Computed values

TiNi3 (P63/mmc) | MEAM (force field) | mixing enthalpy (reference states: Ti and Ni, both in space group P63/mmc) -361.1 meV per atom